DFT results

Task: estimate the HSE06-D3(BJ)//r2SCAN+rVV10 result for the etch step (*Si)2SiCl2 + Cl2(g) → (*Si)SiCl3 + *SiCl (Cl2 breaking the Si-Si back bond; once the site has reacted with 1 Cl2) on Si(111) with one Cl on each top Si atom (simulation cell with a 1.15 nm² cross-section parallel to the surface) (remark: not checked against measurements; an adsorbed atom starts beneath the surface; includes the strain of a crowded layer).
Answer: adsorption energy before reaction (negative if bound) -0.20 eV